First-principles data

According to r2SCAN on r2SCAN+rVV10 geometries, the adsorbed product of the step AlMe2* → AlMe* + Me* (earlier: AlMe3 monomer dissociates at its bond to Me) on bare (100) face of TiN (adsorption density 0.86 nm⁻²) (remark: the program warned about the relaxation's electronic state; the product may have lower forms) has a surface work function in the presence of the adsorbate of 3.80 eV.
At the r2SCAN on r2SCAN+rVV10 geometries level, reacted GeH4 (split into GeH3 (on Cu) and H (on Cu)) on bare Cu(100) (coverage 0.99 per nm²) (remark: other products may be lower) shows a surface work function in the presence of the adsorbate of 4.46 eV.